Simulation summary

crystal & case & functional & remark & ²³Na quadrupolar coupling constant CQ [MHz] & net unpaired spin inside the atomic Voronoi polyhedron [electrons] \\
\hline
B4 ZnO & Na–vacancy complex (Na_Zn–V_O), charge 0, spin 1/2, about Cs symmetry, nucleus: Na with 3 O at 2.16 to 2.18 Å, part of the defect, 3.27 Å from the atom with the most spin & DD-PBE0 on HSE06 geometries & this charge is never the stable one & 5.36 & 0.093 \\
antiferrodistortive SrTiO3 & Na–Na complex (Na_Sr–Na_Sr), charge -1, spin 1/2, about C1 symmetry, nucleus: Na with 11 O at 2.60 to 2.97 Å, part of the defect, 6.19 Å from the atom with the most spin & r2SCAN on HSE06 geometries & this charge is never the stable one; some of the distortion may be the host's own & 0.44 & 0.000 \\